First-principles data

When triclinic Al$_{3}$Ga$_{3}$PN$_{5}$ (space group P1) is calculated with PBEsol, the E$_{mix}$ (ref. Ga$_{6}$PN$_{5}$ and Al$_{6}$PN$_{5}$, both Cm) is 4.060 meV atom⁻¹.